[r2SCAN with HSE06 band edges] α-FeSi2 on a BeTe(001) substrate (remark: this method failed a lab check: a barrier's change between two contacts on one III–V crystal; this method failed a lab check: a barrier's change between two nitrides or other such compounds on Si or Ge): electron Schottky barrier = 1.78 eV, hole Schottky barrier = 0.629 eV
[r2SCAN+rVV10 with HSE06 band edges] hexagonal ZnO(11-20) with a hexagonal WC(11-20) overlayer (remark: this method failed a lab check: a barrier's change between two metals on one substrate): electron Schottky barrier = 0.746 eV, hole Schottky barrier = 1.78 eV
[r2SCAN with HSE06 band edges] RhSi on a ZnS(001) substrate (remark: this method failed a lab check: a barrier's change between two contacts on one III–V crystal; this method failed a lab check: a barrier's change between two nitrides or other such compounds on Si or Ge): electron Schottky barrier = 1.36 eV, hole Schottky barrier = 2.00 eV
[r2SCAN with HSE06 band edges] Yb3Ge5 on a Ge(110) substrate (remark: this method failed a lab check: a barrier's change between two nitrides or other such compounds on Si or Ge): electron Schottky barrier = 0.549 eV, hole Schottky barrier = 0.103 eV
[r2SCAN+rVV10 with HSE06 band edges] cubic ZnAl2O4(110) with a cubic Al(110) overlayer (remark: this method failed a lab check: a barrier's change between two metals on one substrate): electron Schottky barrier = 2.38 eV, hole Schottky barrier = 3.65 eV
[r2SCAN+rVV10 with HSE06 band edges] rhombohedral InF3(0001) with a hexagonal Ta5N6(0001) overlayer (remark: this method failed a lab check: a barrier's change between two metals on one substrate): electron Schottky barrier = 0.0646 eV, hole Schottky barrier = 6.37 eV
[r2SCAN+rVV10 with HSE06 band edges] cubic BAs(110) with a cubic NiSi2(111) overlayer (remark: this method failed a lab check: a barrier's change between two metals on one substrate): electron Schottky barrier = 1.42 eV, hole Schottky barrier = 0.338 eV
[r2SCAN+rVV10 with HSE06 band edges] hexagonal AlN(10-10) with a cubic NdMg2(100) overlayer, coincidence cell 3 (remark: this method failed a lab check: a barrier's change between two metals on one substrate; 4f levels left out): electron Schottky barrier = 2.73 eV, hole Schottky barrier = 2.91 eV
[r2SCAN+rVV10 with HSE06 band edges] tetragonal GeO2(100) with a TaN(10-10) (P-6m2) overlayer (remark: this method failed a lab check: a barrier's change between two metals on one substrate): electron Schottky barrier = 0.900 eV, hole Schottky barrier = 2.85 eV
[r2SCAN+rVV10 with HSE06 band edges] orthorhombic InOF(100) with a monoclinic Ni3Sn4(100) overlayer (remark: this method failed a lab check: a barrier's change between two metals on one substrate): electron Schottky barrier = 0.0165 eV, hole Schottky barrier = 3.13 eV
[r2SCAN+rVV10 with HSE06 band edges] cubic SrTiO3(110) with a cubic CoAl(110) overlayer (remark: this method failed a lab check: a barrier's change between two metals on one substrate): electron Schottky barrier = 0.118 eV, hole Schottky barrier = 3.22 eV
[r2SCAN+rVV10 with HSE06 band edges] La(111)/YOF(0001) interface: electron Schottky barrier = 1.61 eV
[r2SCAN+rVV10 with HSE06 band edges] 1L-ZrNCl/ZrN(100) (remark: this method failed a lab check: a barrier's change between two contacts, against spectra): electron Schottky barrier = -0.169 eV, hole Schottky barrier = 3.05 eV
[r2SCAN+rVV10 with HSE06 band edges] cubic NaI(100) with a cubic NbN(100) overlayer (remark: this method failed a lab check: a barrier's change between two metals on one substrate): electron Schottky barrier = 0.783 eV, hole Schottky barrier = 3.69 eV
[r2SCAN+rVV10 with HSE06 band edges] tetragonal GeO2(100) with a tetragonal IrO2(110) overlayer (remark: this method failed a lab check: a barrier's change between two metals on one substrate): electron Schottky barrier = 1.06 eV, hole Schottky barrier = 2.69 eV
[r2SCAN+rVV10 with HSE06 band edges] cubic BAs(111)A with a hexagonal Zr3Al3C5(0001) overlayer, coincidence cell 2 (remark: this method failed a lab check: a barrier's change between two metals on one substrate): electron Schottky barrier = 1.50 eV, hole Schottky barrier = 0.258 eV
[r2SCAN+rVV10 with HSE06 band edges] cubic SrS(100) with a rhombohedral Sb(01-15) overlayer (remark: this method failed a lab check: a barrier's change between two metals on one substrate): electron Schottky barrier = 2.08 eV, hole Schottky barrier = 1.34 eV
[r2SCAN+rVV10 with HSE06 band edges] cubic CaSe(100) with a cubic FeRh(100) overlayer (remark: this method failed a lab check: a barrier's change between two metals on one substrate): electron Schottky barrier = 0.658 eV, hole Schottky barrier = 2.19 eV
[r2SCAN with HSE06 band edges] α-FeSi2 on a Si(100) substrate: electron Schottky barrier = 0.703 eV, hole Schottky barrier = 0.416 eV [observed: FeSi2 on Si: Schottky barrier for electrons = 0.83 eV ((111) face, n-type Si, tetragonal alpha-FeSi2, probably inhomogeneous contact, Richardson plot)]
[r2SCAN+rVV10 with HSE06 band edges] 1L-phosphorene/ZrC(100) (remark: this method failed a lab check: a barrier's change between two contacts, against spectra): electron Schottky barrier = 0.461 eV, hole Schottky barrier = 1.06 eV
[r2SCAN+rVV10 with HSE06 band edges] trigonal SrSb2O6(10-11) with a hexagonal Ta5N6(10-12) overlayer (remark: this method failed a lab check: a barrier's change between two metals on one substrate): electron Schottky barrier = 0.297 eV, hole Schottky barrier = 4.56 eV
[r2SCAN with HSE06 band edges] Ag on BeTe(001) (remark: this method failed a lab check: a barrier's change between two contacts on one III–V crystal; this method failed a lab check: a barrier's change between two nitrides or other such compounds on Si or Ge): electron Schottky barrier = 1.95 eV, hole Schottky barrier = 0.455 eV
[r2SCAN with HSE06 band edges] ZrSi2 on InGaAs2(001) (remark: this method failed a lab check: a barrier's change between two contacts on one III–V crystal; this method failed a lab check: a barrier's change between two nitrides or other such compounds on Si or Ge): electron Schottky barrier = 0.152 eV, hole Schottky barrier = 0.367 eV
[r2SCAN+rVV10 with HSE06 band edges] trigonal CdAs2O6(10-10) with a cubic Ta3Al2C(100) overlayer (remark: this method failed a lab check: a barrier's change between two metals on one substrate): electron Schottky barrier = 0.193 eV, hole Schottky barrier = 4.03 eV
[r2SCAN+rVV10 with HSE06 band edges] orthorhombic BaCl2(101) with a hexagonal Ti(10-10) overlayer (remark: this method failed a lab check: a barrier's change between two metals on one substrate): electron Schottky barrier = 1.05 eV, hole Schottky barrier = 5.20 eV
[r2SCAN+rVV10 with HSE06 band edges] I4/mmm In(101) on Fm-3m K2S(111) (remark: this method failed a lab check: a barrier's change between two metals on one substrate): electron Schottky barrier = 0.655 eV, hole Schottky barrier = 2.70 eV
[r2SCAN+rVV10 with HSE06 band edges] cubic Li2Te(111) with a cubic Fe(111) overlayer (remark: this method failed a lab check: a barrier's change between two metals on one substrate): electron Schottky barrier = 0.878 eV, hole Schottky barrier = 2.04 eV
[r2SCAN+rVV10 with HSE06 band edges] hexagonal GaN(10-10) with a hexagonal Nb2GaC(0001) overlayer (remark: this method failed a lab check: a barrier's change between two metals on one substrate): electron Schottky barrier = 1.07 eV, hole Schottky barrier = 2.13 eV
[r2SCAN+rVV10 with HSE06 band edges] Ir(001)/Nb2O5(110) interface: electron Schottky barrier = 1.43 eV
[r2SCAN+rVV10 with HSE06 band edges] 1L-PdSe2/1T-TaSe2 (remark: this method failed a lab check: a barrier's change between two contacts, against spectra): electron Schottky barrier = 1.23 eV, hole Schottky barrier = 1.02 eV
[r2SCAN+rVV10 with HSE06 band edges] hexagonal AlN(10-10) with a trigonal ZrTe2(0001) overlayer (remark: this method failed a lab check: a barrier's change between two metals on one substrate): electron Schottky barrier = 3.90 eV, hole Schottky barrier = 1.75 eV
[r2SCAN+rVV10 with HSE06 band edges] rhombohedral CdCl2(0001) with a cubic HfRu(111) overlayer (remark: this method failed a lab check: a barrier's change between two metals on one substrate): electron Schottky barrier = 0.476 eV, hole Schottky barrier = 4.39 eV